First-principles data

According to revTPSS, cubic rubidium calcium trifluoride has an aggregate shear modulus of 27.3 GPa, an aggregate Young's modulus of 69.0 GPa, an isotropic Poisson's ratio of 0.261, a stiffness matrix element C11 of 106 GPa, a stiffness matrix element C12 of 19.0 GPa and a stiffness matrix element C13 of 19.0 GPa. As measured, it has a shear modulus of 27.28 GPa (perovskite, 298 K, Hill average of measured single-crystal constants, ultrasonic pulse) and a Poisson's ratio of 0.27 (perovskite, 298 K, Hill average of measured single-crystal constants, ultrasonic pulse).